Within SevenNet-0 (machine-learned potential), BaCaCd$_4$As$_4$ (space group Cmmm, orthorhombic) is found to have a lowest optical phonon at the zone centre (negative if imaginary) of -69.57 cm⁻¹. CoPt4Ni8 (space group C2/m) was studied in EAM (force field), where its lowest optical phonon at the zone centre (negative if imaginary) equals 53.91 cm⁻¹. Within PET-MAD-S 1.6 (machine-learned potential), SbAl$_4$BAs$_6$ (space group P3m1, trigonal) is found to have a lowest optical phonon at the zone centre (negative if imaginary) of 23.80 cm⁻¹. Cr$_7$S$_8$ (space group C2/m, monoclinic) was studied in MACE-MPA-0 (machine-learned potential) (remark: not the ground state), where its lowest optical phonon at the zone centre (negative if imaginary) equals 78.71 cm⁻¹. Within MACE-MPA-0 (machine-learned potential), In$_2$SnP (space group P6$_3$/mmc, hexagonal) is found to have a lowest optical phonon at the zone centre (negative if imaginary) of 27.96 cm⁻¹. C10H4Br2N4S4 (space group P21/c) was studied in rVV10, where its lowest optical phonon at the zone centre (negative if imaginary) equals 30.05 cm⁻¹. Within DFT (r2SCAN), La2O4RbTl (space group P-6m2) is found to have a lowest optical phonon at the zone centre (negative if imaginary) of 32.15 cm⁻¹. Within PET-OMAD-S (machine-learned potential), Cu$_2$PbSeS$_2$ (space group Cc, monoclinic) is found to have a lowest optical phonon at the zone centre (negative if imaginary) of 34.04 cm⁻¹. Within DFT (r2SCAN), Fe3Zn (space group Fm-3m) is found to have a lowest optical phonon at the zone centre (negative if imaginary) of 202.2 cm⁻¹. Within DFT-PBEsol, La$_2$Rh$_4$CoBi$_3$ (space group P-4m2, tetragonal) is found to have a lowest optical phonon at the zone centre (negative if imaginary) of 38.26 cm⁻¹. Within PET-MAD-S 1.6 (machine-learned potential), Cd$_3$Zn$_3$Se$_5$Te (space group P3m1, trigonal) is found to have a lowest optical phonon at the zone centre (negative if imaginary) of 23.72 cm⁻¹. Within rev-vdW-DF2, ordered Ga$_{0.5}$Al$_{0.5}$S (space group P-6m2, hexagonal) is found to have a lowest optical phonon at the zone centre (negative if imaginary) of 32.01 cm⁻¹. Within hybrid DFT (HSE06), Y2Pt5Si2 (space group P4/mmm) is found to have a lowest optical phonon at the zone centre (negative if imaginary) of 72.10 cm⁻¹. Within PET-OMat-S (machine-learned potential), V$_2$Fe (space group P-3m1, trigonal) is found to have a lowest optical phonon at the zone centre (negative if imaginary) of 228.3 cm⁻¹. Within MACE-MPA-0 (machine-learned potential), Ga3B3As4Sb2 (space group P3m1) is found to have a lowest optical phonon at the zone centre (negative if imaginary) of 33.06 cm⁻¹. Within PET-OMat-S (machine-learned potential), MgSn$_4$Se$_5$ (space group R-3m, rhombohedral) is found to have a lowest optical phonon at the zone centre (negative if imaginary) of 27.54 cm⁻¹.